DFT results

Ca2CdTe2S in #71 / PBEsol (remark: without LO-TO splitting) / top zone-centre optical mode: 237 cm^-1
Cu2VTeS3 in Cm / HSE06+D3(BJ) / cell volume per atom: 20 Å³ per atom
Li2CS3 in #11 / vdW-DF2 / directional harmonic mean hole mass ⟨1/mh*⟩⁻¹: 1.671 m₀
Er2ScInO in P4/mmm / HSEsol / magnetic moment: 1.2 μ_B/atom